DFT results

ScSe (P6<sub>3</sub>/mmc), spin-orbit: if heavy
functional: anisotropic Eliashberg theory in r2SCAN
superconducting temperature by anisotropic Eliashberg theory in r2SCAN, with any correction for spin-orbit coupling: 0.1 K

Mo<sub>6</sub>B<sub>5</sub> (Amm2), spin-orbit: if heavy
functional: anisotropic Eliashberg theory in r2SCAN
superconducting temperature by anisotropic Eliashberg theory in r2SCAN, with any correction for spin-orbit coupling: 9.8 K